Within r2SCAN, LuAlO3 (R32) is found to have a frequency of the lowest Γ-point optical mode (negative values denote imaginary frequencies) of 141.4 cm-1.